Si(001)-(2×1):H surface, loss peak (mostly the Si-H stretch of SiH2 bonded to two Si; the higher in wavenumber of 2 such) in the infrared difference spectrum (after less before, reacting groups only, field normal to the surface, 20 cm-1 line width) of the step H* + H* → H2(g) (with both atoms from the first of two neighbouring top atoms that aren't dimerised (SiH-H and SiH-H); each site atom also has an outer H), cell area 2.4 nm²
functional: r2SCAN+rVV10
remark: the product may have lower forms
harmonic wavenumber: 2207 cm-1

α-cristobalite SiO<sub>2</sub>(101) with a single-silanol density of 4.9 nm⁻², band of the bend of OH bonded to Si (the 3rd highest in wavenumber of 3 such; 3 modes per cell) at the reacting site before the step Hf-O-H* + ZrCl4 → Hf-O-ZrCl3* + HCl (earlier: HfCl4 binds at O-H and loses Cl as HCl, then H2O replaces the grafted group's Cl with OH, releasing HCl (three times)), cell area 1.6 nm²
functional: DFT (PBEsol)
remark: such values missed their lab check in r2SCAN+rVV10; less sure, as it couples to atoms that were held
harmonic wavenumber (intensity-weighted mean): 892 cm-1

β-Si3N4(0001) with 6.0 NH2 and 6.0 NH per nm², band of the symmetric C-H stretch of CH3 bonded to Si (2 modes per cell) at the reacting site after the step N-H* + SiMe3Cl → N-SiMe2Cl* + CH4, 1.5 nm² cell
functional: rev-vdW-DF2
remark: such values missed their lab check in r2SCAN+rVV10; the product may have lower forms
harmonic wavenumber (intensity-weighted mean): 2936 cm-1

hydroxylated m-HfO<sub>2</sub>(-111) with 2.3 terminal and 2.3 bridging OH groups per nm², band of the antisymmetric C-O stretch of O bonded to C and Hf (one mode per cell) at the reacting site after the step OH* + CF3COOH → O2CCF3* + H2O, cell area 1.3 nm²
functional: rev-vdW-DF2
remark: such values missed their lab check in r2SCAN+rVV10; the product may have lower forms
harmonic wavenumber: 1608 cm-1